Task: estimate the r²SCAN ΔSCF result for a Zn atom (neighbours O at 1.96, 1.99 and 2.01 Å; H at 1.75 Å; nearest metal Zn at 3.23 Å; 1.75 Å from the defect) at an O vacancy holding one H (charge +1; as H on metal; the missing O was bonded to 1 In, 1 Ga and 2 Zn; nearest metals Zn at 1.9 Å, In at 2.0 Å, Ga at 2.9 Å, Zn at 3.5 Å and Zn at 3.6 Å) in amorphous In-Ga-Zn-O (In:Ga:Zn = 5:1:6) (remark: not checked against measurements; a learned potential made the glass; includes a lasting rearrangement of the glass; without the cell's charged background, about 0.2 eV higher per unit of positive charge).
Answer: core-level Zn 2p binding-energy shift (relative to its element's mean in the defect-free film) 0.20 eV

Task: estimate the HSE06 ΔSCF on r²SCAN geometries result for a Zn atom (neighbours O at 1.89, 1.99 and 2.11 Å; H at 1.66 Å; nearest metal Ga at 2.74 Å; 1.66 Å from the defect) at interstitial H (charge -1; as H on metal; nearest metals Zn at 1.7 Å, In at 2.1 Å, Ga at 2.2 Å, In at 3.2 Å and In at 3.7 Å) in amorphous In-Ga-Zn-O (In:Ga:Zn = 4:1:1) (remark: not checked against measurements; a learned potential made the glass; usually not the lowest form at this charge; includes a lasting rearrangement of the glass; without the cell's charged background, about 0.2 eV higher per unit of positive charge).
Answer: core-level Zn 2p binding-energy shift (relative to its element's mean in the defect-free film) 0.11 eV

Task: estimate the r²SCAN ΔSCF result for the metal atom (of those within 4 Å) whose 1s level changes most at an O vacancy (charge +2) in amorphous InGaZnO4 generated with a cooling rate of 3 K/ps (remark: not checked against measurements; a learned potential made the glass; without the cell's charged background, about 0.2 eV higher per unit of positive charge; some sites include a lasting rearrangement of the glass).
Answer: core-level Zn 2p binding-energy shift (relative to its element's mean in the defect-free film, lowest of 11 sites where that is Zn) 0.27 eV, core-level Zn 2p binding-energy shift (relative to its element's mean in the defect-free film, highest of 11 sites where that is Zn) 1.18 eV, core-level Zn 2p binding-energy shift (relative to its element's mean in the defect-free film, mean over the 4 sites where it's bonded to 3 O) 1.01 eV and core-level Zn 2p binding-energy shift (relative to its element's mean in the defect-free film, mean over the 7 sites where it's bonded to 4 O) 0.57 eV

Q: What does HSE06 ΔSCF on r²SCAN geometries give for a Zn atom (neighbours O at 2.07, 2.10, 2.13 and 2.27 Å; H at 1.67 Å; nearest metal In at 2.80 Å; 1.67 Å from the defect) at an O vacancy holding one H (charge -1; as H on metal; the missing O was bonded to 1 In and 3 Zn; nearest metals Ga at 1.5 Å, In at 1.8 Å, Zn at 2.5 Å, Zn at 2.6 Å and Zn at 3.3 Å) in amorphous In-Ga-Zn-O (In:Ga:Zn = 1:1:4) (remark: not checked against measurements; a learned potential made the glass; metals trap two of the electrons, and in HSE06 such forms are almost never as stable as charge +1; without the cell's charged background, about 0.2 eV higher per unit of positive charge)?
A: The core-level Zn 2p binding-energy shift (relative to its element's mean in the defect-free film) is 0.32 eV.

Q: What does r²SCAN ΔSCF give for a Zn atom (neighbours O at 1.92, 1.98, 2.13 and 2.29 Å; H at 1.69 Å; nearest metal Ga at 2.99 Å; 1.69 Å from the defect) at interstitial H (charge -1; as H on metal; nearest metals Zn at 1.7 Å, In at 2.0 Å, Ga at 2.5 Å, Zn at 3.0 Å and In at 3.1 Å) in amorphous In-Ga-Zn-O (In:Ga:Zn = 4:2:3) (remark: not checked against measurements; a learned potential made the glass; usually not the lowest form at this charge; includes a lasting rearrangement of the glass; without the cell's charged background, about 0.2 eV higher per unit of positive charge)?
A: The core-level Zn 2p binding-energy shift (relative to its element's mean in the defect-free film) is -0.04 eV.

Task: estimate the r²SCAN ΔSCF result for a Zn atom (neighbours O at 1.85, 1.94 and 2.09 Å; H at 1.83 Å; nearest metal Zn at 2.69 Å; 1.83 Å from the defect) at an O vacancy holding two H (charge +2; as one H on metal and a hydroxyl; the missing O was bonded to 1 Ga and 3 Zn; nearest metals Ga at 1.9 Å, Zn at 1.9 Å, Zn at 2.1 Å, Zn at 2.8 Å and Zn at 3.3 Å) in gallium zinc oxide (amorphous, 1 Ga per 2 Zn) (remark: not checked against measurements; a learned potential made the glass; without the cell's charged background, about 0.2 eV higher per unit of positive charge).
Answer: core-level Zn 2p binding-energy shift (relative to its element's mean in the defect-free film) 0.52 eV

Q: What does HSE06 ΔSCF on r²SCAN geometries give for a Zn atom (neighbours O at 1.96, 2.01 and 2.04 Å; H at 1.69 Å; nearest metal In at 3.10 Å; 1.69 Å from the defect) at an O vacancy holding two H (charge 0; as two H on metals; the missing O was bonded to 2 In and 2 Zn; nearest metals Zn at 1.9 Å, In at 2.2 Å, Zn at 2.5 Å, In at 2.5 Å and Zn at 3.0 Å) in amorphous In-Ga-Zn oxide (In:Ga:Zn = 3:1:1) (remark: not checked against measurements; a learned potential made the glass)?
A: The core-level Zn 2p binding-energy shift (relative to its element's mean in the defect-free film) is -0.02 eV.

Q: What does PBEsol ΔSCF on HSE06 geometries give for a Zn atom (bonded to 3 O at 1.88 to 2.00 Å; 3.6 Å into the amorphous InGa3Zn2O8 from the interface) in a stack of HfO2 on InGa3Zn2O8 (both amorphous) (remark: atoms' shifts narrowly missed their lab check; one small model of the interface)?
A: The core-level Zn 2p binding-energy shift (relative to the mean line inside the amorphous InGa3Zn2O8) is 0.01 eV, the initial-state part of the Zn 2p shift (relative to the mean line inside the amorphous InGa3Zn2O8) is 0.14 eV and the final-state (screening) part of the Zn 2p shift (relative to the mean line inside the amorphous InGa3Zn2O8) is -0.13 eV.